First-principles data

atomic oxygen on the Mo monolayer supported on W(110)
functional: the mean of r²SCAN and BEEF-vdW
O adsorption energy at 1/4 ML: -4.31 eV
O adsorption energy from 1/4 to 1/2 ML: -4.02 eV
O adsorption energy from 1/2 to 1 ML: -3.45 eV
change in work function at 1/4 ML: 0.12 eV
upright O vibration at 1/4 ML: 478 cm⁻¹
energy of swapping the top two layers under oxygen: 0.13 eV/atom

O adsorbed on monolayer Ru on Ir(111) under +7.5% strain
functional: BEEF-vdW (VASP, free layers: 2, k points: 12, layers: 4, spin orbit: False)
O adsorption energy at 1/4 ML: -3.21 eV
upright O vibration at 1/4 ML: 398 cm⁻¹

O_ads on Ni/Cu(111) capped with one monolayer of Co (strain = -1.3%)
functional: the mean of r²SCAN and BEEF-vdW
O adsorption energy at 1/4 ML: -2.72 eV
energy of swapping the top two layers under oxygen: 0.23 eV/atom

O/Co/Ni/Co(0001) at +2% strain
functional: the mean of r²SCAN and BEEF-vdW
O adsorption energy at 1/4 ML: -2.82 eV
O adsorption energy from 1/4 to 1/2 ML: -1.80 eV
energy of swapping the top two layers under oxygen: 0.11 eV/atom

O adsorbed on monolayer Al on Rh(111) under +0.7% strain
functional: PET-MAD (a learned potential)
O adsorption energy at 1/4 ML: -5.12 eV
O adsorption energy from 1/4 to 1/2 ML: -5.62 eV
O adsorption energy from 1/2 to 1 ML: -6.08 eV
upright O vibration at 1/4 ML: 473 cm⁻¹

oxygen on Zr(0001) at +2% strain
functional: r²SCAN (VASP, free layers: 2, k points: 12, layers: 4)
O adsorption energy at 1/4 ML: -6.38 eV
upright O vibration at 1/4 ML: 421 cm⁻¹

oxygen on the (111) face of platinum
functional: the mean of r²SCAN and BEEF-vdW
O adsorption energy at 1/4 ML: -1.06 eV
O adsorption energy from 1/4 to 1/2 ML: -0.53 eV
O adsorption energy from 1/2 to 1 ML: 0.6 eV
change in work function at 1/4 ML: 0.12 eV
upright O vibration at 1/4 ML: 461 cm⁻¹
energy of swapping the top two layers under oxygen: 0.00 eV/atom

oxygen on Ir(111) at -3% strain
functional: the mean of r²SCAN and BEEF-vdW
O adsorption energy at 1/4 ML: -1.42 eV
O adsorption energy from 1/4 to 1/2 ML: -1.10 eV
O adsorption energy from 1/2 to 1 ML: 0.2 eV
change in work function at 1/4 ML: 0.33 eV
upright O vibration at 1/4 ML: 523 cm⁻¹
energy of swapping the top two layers under oxygen: 0.00 eV/atom

oxygen on a monolayer of Tc on Ir(111) at +4.5% strain
functional: r²SCAN (our DFT code, free layers: 3, k points: 12, layers: 6)
O adsorption energy at 1/4 ML: -4.21 eV
O adsorption energy from 1/4 to 1/2 ML: -3.78 eV

chemisorbed oxygen on Ag/Pt(111) capped with one monolayer of Pt
functional: the mean of r²SCAN and BEEF-vdW
O adsorption energy at 1/4 ML: -1.04 eV
upright O vibration at 1/4 ML: 458 cm⁻¹
energy of swapping the top two layers under oxygen: 0.38 eV/atom

O adsorbed on monolayer Pd on Ru(0001) under -1.3% strain
functional: BEEF-vdW (Quantum ESPRESSO, free layers: 2, k points: 12, layers: 7)
O adsorption energy at 1/4 ML: -0.43 eV

atomic oxygen on the Mo monolayer supported on Tc(0001)
functional: HSE06 (our DFT code, free layers: 2, k points: 12, layers: 4)
O adsorption energy at 1/4 ML: -4.58 eV
change in work function at 1/4 ML: -0.11 eV